PtPdNa in Cmcm, no. 63 by r²SCAN -> density 10.14 g/cm³, energy above competing phases 50 meV/atom, cohesive energy 3.88 eV/atom, states at Fermi level 0.83 per eV per atom
AlTc4Si3 in I4/mmm, no. 139 by r²SCAN -> formation energy -0.40 eV/atom
ReCl4 in P2/c, no. 13 by r²SCAN+rVV10 -> formation energy -0.88 eV/atom
Cs3Cl2 in R-3m, no. 166 by optB86b-vdW -> magnetic moment 0.00 μB/atom
Na3As-type Li3P by r²SCAN -> density 1.47 g/cm³, energy above competing phases -114 meV/atom, cohesive energy 2.83 eV/atom [lab value: density 1.43 g/cm³ (hexagonal)]
Cs2P4O11 in C2, no. 5 by r²SCAN -> formation energy -2.33 eV/atom
CrMnRbCl6 in R3, no. 146 by GGA-PBE -> calculated least direct gap 0.87 eV
rhombohedral TiBaO3 by r²SCAN+U -> density 5.96 g/cm³, energy above competing phases -40 meV/atom [lab value: TiBaO3 (perovskite, P4mm): density 6.02 g/cm³]
SnPtLaLi in F-43m, no. 216 by GGA-PBE -> volume 21.2 Å³/atom
Sn6BaRb2 in P-31m, no. 162 by r²SCAN -> formation energy -0.36 eV/atom
Mn3CoP4 in Pm by r²SCAN -> density 5.97 g/cm³, energy above competing phases 24 meV/atom, cohesive energy 4.04 eV/atom, states at Fermi level 0.23 per eV per atom
BiAgCs2F6 in Fm-3m, no. 225 by DD-r²SCANH with spin-orbit coupling -> excess of the least direct gap over the band gap by DD-r2SCANH 0.55 eV